Calculated properties

According to r2SCAN, MgAg2Au6 (space group C2/m, #12) has a mean Bader basin volume (Mg) of 6.0 Å³, a mean Bader basin volume (Ag) of 17.0 Å³ and a mean Bader basin volume (Au) of 20.1 Å³.
According to r2SCAN, BaPtZn2P (space group I4mm, #107) has a mean Bader basin volume (Ba) of 23.7 Å³, a mean Bader basin volume (Pt) of 25.3 Å³, a mean Bader basin volume (Zn) of 14.9 Å³ and a mean Bader basin volume (P) of 23.1 Å³.
According to r2SCAN+rVV10, Ba5As2 (space group C2/c, #15) has a mean Bader basin volume (Ba) of 40.6 Å³ and a mean Bader basin volume (As) of 45.4 Å³.
At the r2SCAN level, CrCoRh2 (space group I4/mmm) shows a mean Bader basin volume (Cr) of 9.9 Å³, a mean Bader basin volume (Co) of 10.9 Å³ and a mean Bader basin volume (Rh) of 15.9 Å³.
At the r2SCAN level, Y2Ni4GeSi3 (space group P-4m2, #115) shows a mean Bader basin volume (Y) of 14.3 Å³, a mean Bader basin volume (Ni) of 14.6 Å³, a mean Bader basin volume (Ge) of 15.9 Å³ and a mean Bader basin volume (Si) of 15.5 Å³.
At the r2SCAN level, Sr2Cu2Sn (space group Immm, #71) shows a mean Bader basin volume (Sr) of 20.4 Å³, a mean Bader basin volume (Cu) of 22.9 Å³ and a mean Bader basin volume (Sn) of 37.6 Å³.
At the r2SCAN level, Na5PuS5 (space group C2/m) shows a mean Bader basin volume (Na) of 9.8 Å³, a mean Bader basin volume (Pu) of 18.1 Å³ and a mean Bader basin volume (S) of 36.9 Å³.
At the r2SCAN level, Ag3Sc3SnSe8 (space group R-3m) shows a mean Bader basin volume (Ag) of 19.6 Å³, a mean Bader basin volume (Sc) of 10.9 Å³, a mean Bader basin volume (Sn) of 16.6 Å³ and a mean Bader basin volume (Se) of 30.3 Å³.
According to r2SCAN, CaPtInGa (space group C2/m, #12) has a mean Bader basin volume (Ca) of 13.8 Å³, a mean Bader basin volume (Pt) of 26.9 Å³, a mean Bader basin volume (In) of 24.2 Å³ and a mean Bader basin volume (Ga) of 18.7 Å³.
At the r2SCAN level, La2Zn4Ga3Sn (space group P-4m2) shows a mean Bader basin volume (La) of 23.4 Å³, a mean Bader basin volume (Zn) of 17.5 Å³, a mean Bader basin volume (Ga) of 20.5 Å³ and a mean Bader basin volume (Sn) of 25.4 Å³.
At the r2SCAN level, CsIn(CO3)2 (space group R-3, #148) shows a mean Bader basin volume (Cs) of 36.5 Å³, a mean Bader basin volume (In) of 11.5 Å³, a mean Bader basin volume (C) of 3.3 Å³ and a mean Bader basin volume (O) of 15.4 Å³.
At the r2SCAN level, h-WO3 (space group P6/mmm, #191) shows a mean Bader basin volume (W) of 8.6 Å³ and a mean Bader basin volume (O) of 14.5 Å³.
According to r2SCAN, Sc4MgIr2Zn (space group R-3m, #166) has a mean Bader basin volume (Sc) of 11.1 Å³, a mean Bader basin volume (Mg) of 6.9 Å³, a mean Bader basin volume (Ir) of 36.2 Å³ and a mean Bader basin volume (Zn) of 19.6 Å³.
According to r2SCAN, La4Pd3Ga (space group Pmm2) has a mean Bader basin volume (La) of 24.4 Å³, a mean Bader basin volume (Pd) of 28.3 Å³ and a mean Bader basin volume (Ga) of 27.4 Å³.
According to r2SCAN, Au8Ga (space group Immm, #71) has a mean Bader basin volume (Au) of 17.9 Å³ and a mean Bader basin volume (Ga) of 12.7 Å³.
At the r2SCAN level, LaNi4Al (space group Cmmm) shows a mean Bader basin volume (La) of 19.7 Å³, a mean Bader basin volume (Ni) of 15.1 Å³ and a mean Bader basin volume (Al) of 7.8 Å³.
According to r2SCAN, EuMnSbF (space group P4/nmm) has a mean Bader basin volume (Eu) of 19.6 Å³, a mean Bader basin volume (Mn) of 15.5 Å³, a mean Bader basin volume (Sb) of 36.7 Å³ and a mean Bader basin volume (F) of 13.7 Å³.
According to r2SCAN, Pd4Pt5Cu (space group P4/mmm, #123) has a mean Bader basin volume (Pd) of 13.9 Å³, a mean Bader basin volume (Pt) of 16.4 Å³ and a mean Bader basin volume (Cu) of 10.0 Å³.
According to r2SCAN+rVV10, Ag2Mg3I8 (space group C2/m, #12) has a mean Bader basin volume (Ag) of 23.4 Å³, a mean Bader basin volume (Mg) of 6.7 Å³ and a mean Bader basin volume (I) of 46.4 Å³.
According to r2SCAN+U, MgMn2O4 (space group I4_1/a, #88) has a mean Bader basin volume (Mg) of 5.3 Å³, a mean Bader basin volume (Mn) of 7.8 Å³ and a mean Bader basin volume (O) of 13.7 Å³.
At the r2SCAN+rVV10 level, Y8GaGe3Te4 (space group R-3m, #166) shows a mean Bader basin volume (Y) of 16.8 Å³, a mean Bader basin volume (Ga) of 35.1 Å³, a mean Bader basin volume (Ge) of 35.8 Å³ and a mean Bader basin volume (Te) of 40.4 Å³.
At the r2SCAN level, Rh3In2S2 (space group R-3m) shows a mean Bader basin volume (Rh) of 16.9 Å³, a mean Bader basin volume (In) of 17.6 Å³ and a mean Bader basin volume (S) of 19.4 Å³.
At the r2SCAN+rVV10 level, LaSeF (space group P6_3/mmc, #194) shows a mean Bader basin volume (La) of 20.7 Å³, a mean Bader basin volume (Se) of 39.5 Å³ and a mean Bader basin volume (F) of 15.0 Å³.
According to r2SCAN+U+rVV10, CsCdMnCl6 (space group C2, #5) has a mean Bader basin volume (Cs) of 38.8 Å³, a mean Bader basin volume (Cd) of 16.1 Å³, a mean Bader basin volume (Mn) of 9.6 Å³ and a mean Bader basin volume (Cl) of 31.4 Å³.